Ba2AuP (space group Fm-3m)
functional: PBEsol
remark: without LO-TO splitting
highest-frequency Γ mode without LO–TO splitting: 145 cm^-1

niobium(IV) telluride (NbTe2) (space group P63/mmc), 2D sheet, 1L
functional: r2SCAN+D3(BJ)
energy of cleavage: 0.53 J m⁻²

ordered ReS0.5Se1.5 (space group P-1)
functional: r2SCAN+D3(BJ)-ATM+SOC
remark: doubtful
orientationally averaged effective hole mass (harmonic average): 1.402 m_0

Hf2ZrCN2 (space group C2/m)
functional: r2SCAN
cell length a: 5.611 Å
cell length b: 9.750 Å
unit-cell parameter c: 3.240 Å

SnGeSi4 (space group I-4m2), neutral point defect V_Si (next to 2 Ge and 2 Si), 30-atom supercell, referenced to the pure elements
functional: PET-MAD-S 1.6 (machine-learned potential)
formation energy E_f: 3.33 eV

Pt-Ni compound Pt3Ni5 (space group P4/mmm), (110) face, t_film = 3.8 Å
functional: PBEsol
magnetization M: 0.63 Bohr magnetons per atom

Sr3Sn2GeF18 (space group Immm)
functional: HSE06
ΔH_mix relative to SrSnF6 (Fm-3m) and SrGeF6 (Fm-3m): 3.438 meV atom⁻¹

La2IrPt3Si4 (space group P-4m2), Ga substituting for Pt (4-fold site), 1 in 12
functional: r2SCAN
cell length a: 4.254 Å
unit-cell parameter c: 9.993 Å
mean dopant-site bond length (CN = 4): 2.498 Å
relative change in volume per atom: 0.451 %

In2Ga2Se3Te (space group Pm)
functional: r2SCAN+D3(BJ)
electron effective mass: 0.14 m_0

In4Ga2P5As (space group Pm)
functional: DSH
calculated largest gap near EF: 1.447 eV
calculated energy gap between occupied and unoccupied states: 1.447 eV

barium lanthanum ruthenium oxide (Ba2LaRuO6) (space group R-3), neutral point defect V_O, 30 atoms per supercell
functional: r2SCAN+D3(BJ)
remark: not the ground state
net spin magnetic moment per cell: 7 μB
maximum atom-resolved spin moment: 1.638 μB

ordered Ta0.125Nb0.875P (space group Cmm2), neutral point defect V_Nb (site 1 of 4), 32-atom supercell, referenced to the pure elements
functional: r2SCAN+SOC
remark: doubtful: it includes the strain energy of another functional's geometry
formation energy E_f: 4.74 eV

CsThS2F(010) (space group P21/m), t_film = 10.4 Å
functional: SOGGA
ionization potential: 4.36 eV

B19 VPt (space group Pmma), (001) surface, 4.7 Å film
functional: HSE06
work function φ: 4.98 eV

sodium strontium rhodium fluoride (NaSrRhF6) (space group P312), point defect La_Sr, 25% La doping
functional: LDA
net spin magnetic moment per cell: 1 μB
maximum atom-resolved spin moment: 0.379 μB

In9Ga3SbSe11 (space group P3), far configuration
functional: HSE12
calculated largest gap near EF: 0.252 eV
calculated energy gap between occupied and unoccupied states: 0.000 eV

C40 chromium disilicide, point defect Zn_Si, 1 of 18 replaced
functional: r2SCAN
substitutional energy: 0.93 eV

Ca-Pt-Al compound CaPtAl4 (space group Cmcm)
functional: HSE06
D(E) averaged from about 0.4 eV below to about 0.4 eV above EF: 0.262 states/eV per atom

Ca-Pd-In-Ga compound CaPd2InGa, (100) slab, thickness ≈ 9 Å, indices referred to the ordered cell, Sn substituted for the outermost Ga
functional: PBEsol
avg. NN distance rNN: 2.636 Å
z_max − z_min of the atomic positions: 7.508 Å
minimum distance d_min from a substitution site to any atom in the rest of the slab: 2.587 Å

hafnium niobium carbide (HfNb5C4) (space group C2/m)
functional: SevenNet-0 (machine-learned potential)
formation energy from the elements: -0.61 eV/atom

Nb-Ni-Cu compound Nb6NiCu (space group I4/mmm), (100) face, t_film = 9.3 Å
functional: HISS
calculated electronic band gap: 0.00 eV

Mg-Zr-Pd compound MgZrPd2, (110) slab, approximately 9 Å thick
functional: HSE06
work function φ: 3.89 eV

Ba-Sr-Ca compound Ba2Sr2Ca3 (space group P-1), (001) face, t_film = 17.4 Å
functional: PBEsol
γ_surf: 0.50 J m⁻²

La5Cu4Zn (space group P4/mmm), (110) surface, 5.1 Å film
functional: HSEsol
D(E) averaged from about 0.2 eV below to about 0.2 eV above EF: 0.888 states/eV per atom